Calculated properties

| Compound | System | Method | Remark | Mean bond length of Sr [Å] | Shortest bond of Sr [Å] | Effective coordination number of Sr | Largest displacement of Sr from its ideal site [Å] | Mean bond length of Ti [Å] | Shortest bond of Ti [Å] |
|---|---|---|---|---|---|---|---|---|---|
| perovskite-type SrTiO3 in which germanium replaces 1 of the titanium atoms in 8 formula units | space group R-3, zero stress | r²SCAN+rVV10 | not checked against measurements; its symmetry isn't settled | 2.739 | 2.652 | 11.8 | 0.02 | 1.948 | 1.940 |